compound  symmetry  case  theory  remark  result
PbGeTe4  I422  -  PBEsol  without LO-TO splitting  top optical phonon 164 cm-1
AsPS3  #7  -  r2SCAN+D3(BJ)  -  hole mass (harmonic mean over directions) 1.609 m_e; highest zone-centre vibration of the computed cell 476.5 cm⁻¹; energy of mixing from As2S3 and P2S3 in the P21/c structure -2.680 meV/atom
CuCaGeH  #129  -  HSE06  -  calculated band gap 0.00 eV
SnRbP  #160  -  HSE06  -  lowest optical phonon at the zone centre (negative if imaginary) 61.70 cm⁻¹
Sr3SSe2  #71  -  SCAN+rVV10  -  calculated band gap 2.63 eV
Cd8S7Se  #156  -  r2SCAN  -  density 4.837 g/cm³; mean distance to the nearest neighbour 2.553 Å; lattice constant a 4.182 Å; lattice constant c 27.27 Å; mean distance from the Cd site to its 4 nearest neighbours 2.560 Å
Al5P4Sb  #160  +0.5% biaxial strain in the (0001) plane  HSEsol  -  calculated band gap 0.53 eV
AlPt2Ti  #225  -  r2SCAN  -  lowest optical phonon at the zone centre (negative if imaginary) -51.18 cm⁻¹